DFT results

Calculations on a Si vacancy (charge -1; spin moment 1 μB; 6.7 Å into the Si from the interface; nearest its centre are Si at 1.9 Å, Si at 1.9 Å and Si at 2.1 Å) in a stack of SiO2-covered Si(110) with PBEsol on HSE06 geometries (remark: atoms' shifts narrowly missed their lab check; one small model of the interface) yield an initial-state Si 2p binding-energy shift caused by the defect (mean over 7 atoms 3.8 Å from the defect's centre, the 2nd highest in value of 3 sorts there) of -0.35 eV, an initial-state Si 2p binding-energy shift caused by the defect (one atom 3.8 Å from the defect's centre, the highest in value of 3 sorts there) of -0.31 eV and an initial-state Si 2p binding-energy shift caused by the defect (one atom 4.3 Å from the defect's centre) of -0.32 eV.